Calculated properties

We ran HSE06 on Ga2BN3 (Imm2) (at 7.5 GPa) and found that its computed energy gap is 4.26 eV.

We ran N12-SX on half-Heusler ZrIrAs (F-43m) and found that its computed energy gap is 1.07 eV.

We ran r²SCAN on alpha-elemental iron (spins parallel) and found that its computed energy gap is 0.00 eV. Experiment gives Fe (Im-3m) a band gap of 0 eV (a metal, no gap).

We ran HSE06+D3(BJ) on C22H18O2 (P-1) and found that its computed energy gap is 3.08 eV.

We ran SG4 on MoOs3 (Pmmn) and found that its computed energy gap is 0.00 eV.

We ran HSE06 on NbNi5 (F-43m) and found that its computed energy gap is 0.00 eV.

When Pb2SnSiAs4 (I-4) (on the lattice of Pb2SnSiP4) is calculated with HSE06, the computed energy gap is 0.35 eV.

When ordered SnSe0.8Te0.2 (Immm) (on the lattice of Pb5Se4Te) is calculated with r²SCAN, the computed energy gap is 0.00 eV. As measured, unstrained SnSe0.8Te0.2 (alloy, Pnma) has an optical gap of 0.6 eV (298 K, Te content approximately 20%, near solubility limit).